Simulation summary

Substitutional antimony on the lead site (site 3 of 3) in Pb6SeTe5 (P-3m1) (substitution level 1/18) was studied in DFT (PBEsol) (remark: doubtful), where its net magnetic moment of the simulation cell (spin only) equals 0.210 Bohr magnetons and its largest local magnetic moment (spin contribution) equals 0.016 Bohr magnetons.